| Crystal | Space group | System | Theory | Change of volume to the half-Heusler form [%] | Computed change of the functional's gap to the half-Heusler form [eV] |
|---|---|---|---|---|---|
| NaSrP | P4/nmm, #129 | type: half-Heusler | a second structure type | 13.1 | 0.46 |